We ran r²SCAN+rVV10 on AlSiO2(BO3) (P-1) and found that its magnetization M is 0.00 μB per atom. When stannite Cu2CdSnSe4 (I-42m) is calculated with r²SCAN, the magnetization M is 0.00 μB per atom. When Hf2TiNbGa2 (Pmc21) is calculated with r²SCAN, the magnetization M is 0.00 μB per atom. We ran r²SCAN+rVV10 on MnP-type FeAs (Pnma) and found that its magnetization M is 0.00 μB per atom.